First-principles data

Task: estimate the r²SCAN+rVV10 result for F2 Nb1 O4 V1 [P63/mmc, No. 194].
Answer: formation energy -2.7 eV per atom

Task: estimate the r²SCAN+U result for AcCuO3 [Pm-3m].
Answer: density 9.35 g/cm³ and energy above competing phases -37 meV/atom

Task: estimate the r2SCAN meta-GGA result for Co2 Ir1 Mn1 [P4/mmm, No. 123].
Answer: density 12.33 g/cm³, energy above competing phases 16 meV/atom, cohesive energy 5.17 eV/atom and states at Fermi level 0.73 per eV per atom

Task: estimate the DFT (PBEsol) result for Fe4 Ir1 Sn3 Ta2 Ti1 [I-4m2, No. 119].
Answer: largest atomic moment 0.97 μB, magnetisation 0.00 T, size of the spin polarisation at Fermi level 0.00 % and lead of parallel spins over the best other order -21 meV per magnetic atom

Q: What does r2SCAN meta-GGA give for Ba1 Mo1 S3 [P-6, No. 174]?
A: The density is 3.95 g/cm³, the energy above competing phases is 68 meV/atom and the cohesive energy is 4.80 eV/atom.

Q: What does r²SCAN+U give for H4 O9 Si2 V3 [P31m, No. 157]?
A: The formation energy is -2.1 eV per atom.

Q: What does r2SCAN meta-GGA give for Ga1 La1 O6 Y2 [Cm, No. 8]?
A: The computed band gap is 4.3 eV.

Q: What does r²SCAN+rVV10 give for Ag1 Ga1 Nb2 S5 [P21/m, No. 11]?
A: The volume is 20 Å³ per atom.

Q: What does r2SCAN meta-GGA give for Ga1 N2 Sc1 [Pmn21, No. 31]?
A: The density is 5.12 g/cm³ and the cohesive energy is 5.43 eV/atom.

Task: estimate the r²SCAN+rVV10 result for BiRuO5 [Cc].
Answer: magnetic moment 0.0 μB per atom

Q: What does r2SCAN meta-GGA give for C1 Mn4 Mo1 Os1 Zn2 [Pmmm, No. 47]?
A: The computed band gap is 0.0 eV.

Task: estimate the r2SCAN meta-GGA result for Zn3(PO4)2 (trizinc bis(orthophosphate)) [Fdd2, No. 43].
Answer: density 3.92 g/cm³, energy above competing phases 9 meV/atom and cohesive energy 4.73 eV/atom
In the lab, Zn3(PO4)2 (phase not stated) shows a density of 3.83 g/cm³.